Simulation summary

r2SCAN run on (0001)-oriented hexagonal Nb3GaO6 surface in P63/mcm, No. 193 (remark: on (0001), nearest to Ga) finished: r2SCAN E_act for surface dissociation of H2 (gas-phase initial state) = 1.32 eV, E_TS for H2 dissociation in r2SCAN = 1.32 eV
the study of a molecule's splitting in DFT (r²SCAN, on a path from the gas that only a learned potential relaxed) run on (001)-oriented tetragonal Zn6Rh8Te surface in P4/mmm, No. 123 (remark: on (001)) finished: r2SCAN E_act for surface dissociation of H2 (gas-phase initial state) = 0 eV
r2SCAN run on CeSi in Cmcm, (010) surface (remark: on (010), next to Ce and Si) finished: r2SCAN E_act for surface dissociation of H2 (gas-phase initial state) = 0.1 eV, H2 dissociation barrier relative to the adsorbed molecule at the r2SCAN level = 0.28 eV, E_TS for H2 dissociation in r2SCAN = 0.10 eV
r2SCAN run on (0001)-oriented hexagonal Sn2Hf3B3 surface in P-6m2, No. 187 (remark: on (0001), next to Sn) finished: r2SCAN E_act for surface dissociation of H2 (gas-phase initial state) = 0.79 eV, E_TS for H2 dissociation in r2SCAN = 0.79 eV, E_FS(H2 dissociation, adjacent fragments, r²SCAN) = 0.18 eV
r2SCAN run on Mg15Si in P-6m2, (0001) surface (remark: on the Mg3Si side of (0001), next to Mg and Si) finished: r2SCAN E_act for surface dissociation of H2 (gas-phase initial state) = 0.66 eV, E_FS(H2 dissociation, adjacent fragments, r²SCAN) = -0.13 eV, E_TS for H2 dissociation in r2SCAN = 0.66 eV
r2SCAN run on CaIrO3 in Cmcm, (130) surface (remark: on (130), with the saddle 0.40 eV below the gas) finished: r2SCAN E_act for surface dissociation of H2 (gas-phase initial state) = 0 eV
r2SCAN run on Mg9Be in Pmmn, (010) surface (remark: on (010), next to Be) finished: r2SCAN E_act for surface dissociation of H2 (gas-phase initial state) = 0.44 eV, E_TS for H2 dissociation in r2SCAN = 0.44 eV
r2SCAN run on (001)-oriented monoclinic Cr3MnO6 surface in P21, No. 4 (remark: on (001), next to Cr and O) finished: r2SCAN E_act for surface dissociation of H2 (gas-phase initial state) = 0.5 eV, H2 dissociation barrier relative to the adsorbed molecule at the r2SCAN level = 0.78 eV, E_TS for H2 dissociation in r2SCAN = 0.50 eV, E_FS(H2 dissociation, adjacent fragments, r²SCAN) = -0.08 eV
r2SCAN run on (102)-oriented orthorhombic TaScGe4 surface in Amm2, No. 38 (remark: on the second side of (102), nearest to Ta) finished: r2SCAN E_act for surface dissociation of H2 (gas-phase initial state) = 0.36 eV
r2SCAN run on Sr2CoO4 in I4/mmm, (001) surface (remark: on (001), next to O and Sr) finished: r2SCAN E_act for surface dissociation of H2 (gas-phase initial state) = 0.35 eV, H2 dissociation barrier relative to the adsorbed molecule at the r2SCAN level = 0.44 eV, E_TS for H2 dissociation in r2SCAN = 0.35 eV, E_FS(H2 dissociation, adjacent fragments, r²SCAN) = 0.17 eV
r2SCAN run on Sr2TaN3 in Cmcm, (110) surface (remark: on (110), with the saddle 0.08 eV below the gas) finished: r2SCAN E_act for surface dissociation of H2 (gas-phase initial state) = 0 eV
r2SCAN run on Ti9Cd2Tl2Al2C5 in R3m, (0001) surface (remark: on the first side of (0001), next to Tl) finished: r2SCAN E_act for surface dissociation of H2 (gas-phase initial state) = 1.58 eV, E_TS for H2 dissociation in r2SCAN = 1.58 eV, E_FS(H2 dissociation, adjacent fragments, r²SCAN) = 0.93 eV